First-principles data

Ga2O3 in the amorphous state, O atom (neighbours Ga at 1.82 Å (which has 4 O), Ga at 1.87 Å (5 O), Ga at 1.94 Å (5 O); 3.14 Å from the defect) at an O vacancy (charge +2; the missing O was bonded to 3 Ga; nearest metals Ga at 1.8 Å, Ga at 2.2 Å, Ga at 2.4 Å, Ga at 2.4 Å and Ga at 3.2 Å) by LAK ΔSCF on r2SCAN geometries (remark: not checked against measurements; a learned potential made the glass; includes a lasting rearrangement of the glass; without the cell's charged background, about 0.2 eV higher per unit of positive charge) => core-level O 1s binding-energy shift (relative to its element's mean in the defect-free film) 0.33 eV
gas-phase reaction WCl6 + H2 → WHCl5 + HCl by ωB97M-V//PBE0-D3(BJ) (remark: not checked against measurements) => activation enthalpy at 298 K (one step, from separated reactants) 122.7 kJ/mol, Gibbs energy of activation at 298 K and 1 bar (one step, from separated reactants) 154 kJ/mol, Gibbs energy of activation at 500 K and 1 bar (one step, from separated reactants) 176 kJ/mol, Gibbs energy of activation at 700 K and 1 bar (one step, from separated reactants) 199 kJ/mol
product complex of the gas-phase reaction Hf(CH3)2Cp2 + Si(OH)2(OSiH3)2 → Hf(OSi(OH)(OSiH3)2)(CH3)2Cp + CpH, singlet; second reactant: a molecular model of a geminal silanol; surface modeled: silica by ωB97M-V//ωB97X-D3(BJ) (remark: not checked against measurements) => enthalpy at 298 K relative to the separated reactants -44.2 kJ/mol
Si(001)-2×1 surface without adsorbates, band of the Ge-Si stretch of SiH2 bonded to Ge and Si (mixed with the rock of SiH2 bonded to Ge and Si; rock of SiH3 bonded to Si; 2 modes per cell) at the reacting site after the step Si2H6(g) → Si2H5* + H* (at neighbouring atoms of two dimers in one row (bare Si and bare Ge)), 2.4 nm² surface cell by r2SCAN+rVV10 (remark: not checked against measurements; this method's intensities are noisy on Si and Ge, and weak ones by twofold or more; the product may have lower forms) => infrared intensity (per cell, field normal to the surface) 0.4 km/mol
interstitial hydrogen at the commensurate Ru(0001)/NiAl(110) interface, 8:15 surface-cell matching with a 30° twist, ruthenium strained in plane by -0.2% and -2.2%, one interstitial solute per 0.93 nm² at its most stable site by DFT-r2SCAN (remark: not checked against measurements; an idealized interface, with no sites tried inside the Ru) => segregation energy from an interstitial site in bulk NiAl (negative if bound) -0.60 eV
amorphous indium gallium zinc oxide with an atomic ratio of In:Ga:Zn = 2:1:2, O atom (neighbours In at 2.08 Å (which has 5 O), In at 2.11 Å (5 O), In at 2.11 Å (6 O)), defect-free quenched configuration #2 by HSE06 ΔSCF on r2SCAN geometries (remark: not checked against measurements; a learned potential made the glass) => core-level O 1s binding-energy shift (relative to its element's mean in the defect-free film) -0.61 eV
α-quartz SiO2 (P3221), N on O's site, in its lowest form at each charge by DD-r2SCAN (remark: not checked against measurements) => relaxation volume (charge -1, Fermi level at the valence band top) 4.5 Å³, relaxation volume (charge -1, Fermi level at the conduction band bottom) -16.2 Å³, slope of the formation energy with tensile biaxial strain in the (001) plane (charge -1, Fermi level at the valence band top) -25 meV/%, slope of the formation energy with tensile strain under uniaxial stress along [100] (charge -1, Fermi level at the valence band top, minimum over orientations) -17 meV/%, slope of the formation energy with tensile strain under uniaxial stress along [100] (charge -1, Fermi level at the valence band top, maximum over orientations) -5 meV/%
CuCl2 surface with (001) orientation, reaction Cu* + 2 Cl* + 2 PMe3(g) → Cu vacancy + CuCl2(PMe3)2(g) at a top Cu atom (originally bonded to 4 Cl), 1.67 nm² supercell by rev-vdW-DF2//r2SCAN+rVV10 (remark: not checked against measurements; a lower magnetic state may exist; its electronic state is in doubt) => overall reaction energy per atom removed 0.12 eV
bare anatase TiO2(101), ordered monolayer of the thiol C11H24S (R-SH → RS* + H*, R = undecyl, H* on a surface anion), 3.45 molecules per nm², 2 per cell by rev-vdW-DF2 (remark: protons moved, so the layer isn't quite the equation's product) => number of gauche bonds in the tails 0 per cell, mean number of bonds to the surface 1 per molecule, mean bond length from the molecule's S to the surface's Ti 2.58 Å
free-standing defect-free H-phase WSe2 monolayer with one Ir adatom, at 2% biaxial tensile strain by RPBE on r2SCAN+rVV10 geometries (remark: not checked against measurements; may not be converged; a trap on the path costs more to leave) => barrier to pass through the sheet from where it lands 0.87 eV
gaseous NEt⁻, doublet, anion of: ethylnitrene by ωB97X-D3(BJ) => Hirshfeld charge on the CH3 group -0.20 e, Hirshfeld charge on the CH2 group -0.18 e, Hirshfeld charge on the N atom -0.61 e, Hirshfeld spin population on the CH3 group -0.01, Hirshfeld spin population on the CH2 group 0.15, Hirshfeld spin population on the N atom 0.85
two-atom system of uncharged Be and Zr in free space, lowest-energy state found, with respect to the isolated atoms by scalar-relativistic PBE0 (remark: not checked against measurements) => interaction energy (1.4 Å apart) 5.778 eV, interaction energy (1.5 Å apart) 3.940 eV, interaction energy (1.6 Å apart) 2.633 eV, interaction energy (1.8 Å apart) 0.888 eV, interaction energy (2 Å apart) -0.330 eV, interaction energy (2.2 Å apart) -0.856 eV
the transition state for diffusion of H into the Si-terminated Mo3Si(110) surface, 1.5 H atoms/nm², between its most stable site on the surface and that up to 2.15 Å deep by rev-vdW-DF2 => vibrational frequency of H in the fixed host (lower of two modes across the path) 1332 cm⁻¹, vibrational frequency of H in the fixed host (higher of two modes across the path) 1817 cm⁻¹
Si–C bond-breaking reaction of SiF3-CH(SiH3)2 (a cluster modeling SiC or SiCO) with OH⁻ in water, explicit solvation by 3 further H2O, 1 mol dm⁻³ etchant, by an associative mechanism by DLPNO-CCSD(T)/CBS//B3LYP-D4 plus ωB97M-V/SMD solvation (remark: this method missed its lab check; the change with temperature is unreliable) => log10 of the Eyring rate per bond in s⁻¹ (80 °C, 1 mol/L of etchant) -5.7
amorphous In-Ga-Zn oxide (In:Ga:Zn = 2:1:1), Zn atom (bonded to 5 O at 1.93 to 2.28 Å), defect-free, quenched sample 3 by HSE06 on r2SCAN geometries (remark: such values missed their lab check; a learned potential made the glass) => quadrupole coupling C_Q of ⁶⁷Zn -20.6 MHz
reaction acac* → CH3C(O)CHC(CH2)O* + H* on Si-terminated MnP-type RhSi(011) (axes b < a < c), acac: acetylacetonate by optB88-vdW//rev-vdW-DF2 (remark: not checked against measurements) => reaction energy (each species adsorbed separately) -0.34 eV
interstitial C atom close to the interface between SiO2 and 4H-SiC(11-20), 0.8 Å into the amorphous SiO2 from interface 1, bonded to 1 C + 1 O at charge +2, bonded to 1 C + 1 O + 1 Si at charge 0 by DFT-r2SCAN (remark: one site in one model; a metastable level in HSE06; the same calculation in HSE06 missed its lab check) => transition level above valence band of 4H-SiC (+2/+1) 1.58 eV, transition level above valence band of 4H-SiC (+1/0) 0.28 eV
Al (Fm-3m, #225), substitutional Li on the Al site at the maximum of the generalized stacking fault energy (GSFE) curve for 1/6[11-2] slip on the (111) plane by PBEsol on r2SCAN geometries (remark: not checked against measurements) => segregation energy (on the site nearest the fault plane, negative if bound) 0.010 eV
unpassivated germanium (100) in the p(2×2) tilted-dimer structure, Si atom (bonded to N and 3 C) of intact adsorbed SiMe3(NMe2), adsorbate coverage of 0.78 per nm² by HSE06 ΔSCF on r2SCAN+rVV10 geometries (remark: not checked against measurements) => core-level Si 2p3/2 binding-energy shift (relative to Si bonded to N and 3 C in gaseous SiMe3(NMe2)) 0.40 eV
yttrium and tantalum co-doped o-Hf0.5Zr0.5O2 (Pbcn), dopant contents 3.12% Y and 3.12% Ta of cation sites, σ = 0, single SQS configuration, Hf15Zr15YTaO64 by HSE06 on r2SCAN+rVV10 geometries (remark: not checked against measurements) => energy relative to the polar Pca21 phase 14.8 meV per formula unit
gas-phase ligand exchange Cu(acac)2 + AlCl3 → Cu(acac)Cl + Al(acac)Cl2, acac: acetylacetonate by PBE0-D3(BJ) on a saddle from the learned potential OrbMol-v2 (remark: not checked against measurements; DFT didn't confirm this saddle) => transition-state electronic energy relative to the separated reactants (doublet path) -117.5 kJ/mol
aqueous cleavage of the Si-O bond of SiF3-OSO2OH (a cluster model of SiO2 in sulfuric acid) by F⁻, 3 additional explicit water molecules, 1 M etchant, associative pathway, not the lowest path found by ωB97M-V/C-PCM//B3LYP-D4 (remark: this method missed its lab check) => Gibbs energy barrier at 25 °C (largest rise from the reactants or any minimum reached first) 19.6 kJ/mol
bixbyite In2O3 (Ia-3, #206), nearest-neighbor F_{O}–Si_{In} pair, charge +2, on the In site with 6 O at 2.13 to 2.23 Å, atom: F with 3 In at 2.16 to 2.23 Å, 4 O at 2.64 to 2.79 Å and 1 Si at 2.80 Å, part of the defect by r2SCAN ΔSCF (remark: such values missed their lab check, which had only other elements) => core-level F 1s binding-energy shift (relative to F on O's site at charge +1) 0.06 eV, initial-state part of the F 1s shift (relative to F on O's site at charge +1) -0.06 eV, final-state (screening) part of the F 1s shift (relative to F on O's site at charge +1) 0.12 eV
hydroxylated (-111) surface of monoclinic ZrO2, with 4.5 bridging OH groups per nm², reaction [C4H8O]H* + HfCl4 → [C4H8O]HfCl3* + HCl at a full inhibitor layer of butanal (bound by butanal + H* → C4H9O*; 3.0 per nm²), surface cell area 1.33 nm² by ωB97M-V//r2SCAN+rVV10 (remark: not checked against measurements; an unconfirmed saddle) => transition-state energy (relative to the separated reactants) -1.40 eV, activation barrier (from the adsorbed state) 0.38 eV